DFT results

crystal	case	functional	remark	E$_{seg}$(Lu) vs. slab center, negative means segregation is favored [eV per Lu]
free-standing Hf$_{0.5}$Zr$_{0.5}$O$_2$ slab (parent phase: monoclinic P21/c, orientation: ($\bar{1}$11), cation layers: 6)	Hf and Zr in alternate planes, bare, doped with 2 Lu for Hf and 1 O vacancy per 44 Å² cell, dopants in the second cation layer	one-shot HSE06 on r2SCAN+rVV10 orbitals and geometries	the same calculation in r2SCAN+rVV10 missed its lab check; includes a move of the O vacancy to the surface	-0.478
free-standing ZrO$_2$ slab (parent phase: monoclinic P21/c, orientation: ($\bar{1}$11), cation layers: 6)	bare, doped with 2 Lu for Zr and 1 O vacancy per 44 Å² cell, dopants in the outermost cation layer	PBEsol on r2SCAN+rVV10 geometries	the same calculation in r2SCAN+rVV10 missed its lab check	-0.718